{"formula": "tetragonal P4mm BaTiO3(001) ferroelectric capacitor with Cr(001) electrodes under short-circuit boundary conditions", "case": "16 cation planes thick, ending in TiO2 below and BaO above, bcc Cr strained to fit the film, abrupt single-domain model, polarized away from the top interface, planes counted from the interface that the polarization points away from", "xc": "r2SCAN+rVV10", "remark": "not checked against measurements", "mean cation Bader charge q_Bader in cation plane 7 [e]": 1.56, "mean cation Bader charge q_Bader in cation plane 8 [e]": 2.28, "mean cation Bader charge q_Bader in cation plane 9 [e]": 1.56, "mean cation Bader charge q_Bader in cation plane 10 [e]": 2.28, "mean cation Bader charge q_Bader in cation plane 11 [e]": 1.56, "mean cation Bader charge q_Bader in cation plane 12 [e]": 2.28}
{"formula": "wurtzite-type AlN(0001) capacitor with O-terminated IrO2(101) electrodes at zero bias", "case": "8 cation planes thick, rutile IrO2 strained to fit the film, single domain, polarized from bottom to top, with one N vacancy in the outermost layer at the bottom interface, one per 50 Å², neutral cell, planes counted from the interface that the polarization points away from", "xc": "r2SCAN+rVV10", "remark": "not checked against measurements; an electrode reconstructed", "mean cation Bader charge q_Bader in cation plane 7 [e]": 2.40, "mean cation Bader charge q_Bader in cation plane 8 [e]": 2.38}
{"formula": "wurtzite-type Al0.75Y0.25N(0001) capacitor with C-terminated TaC(111) electrodes at zero bias", "case": "t = 8 cation layers, ordered zigzag chains of minority cations, TaC (B1) strained to film, monodomain, abrupt interfaces, layers numbered along +P", "xc": "r2SCAN+rVV10", "remark": "not checked against measurements; the electrode is strained by up to 6.2%", "mean cation Bader charge q_Bader in cation plane 7 [e]": 2.28, "mean cation Bader charge q_Bader in cation plane 8 [e]": 2.26}
{"formula": "a shorted capacitor of wurtzite Ga0.67Sc0.33N (0001) between Ta(110) electrodes", "case": "8 cation planes thick, ordered alloy with zigzag chains of the rarer cation, bcc Ta strained to fit the film, single domain, planes counted from the interface that the polarization points away from", "xc": "r2SCAN+rVV10", "remark": "not checked against measurements; the electrode is strained by up to 6.4%; an interface reacted", "mean cation Bader charge q_Bader in cation plane 7 [e]": 1.44, "mean cation Bader charge q_Bader in cation plane 8 [e]": 0.63}